{"formula": "Ti2Pd2Ag", "sg": "P4/mbm", "xc": "EAM (force field)", "volume [Å3/atom]": 17.7}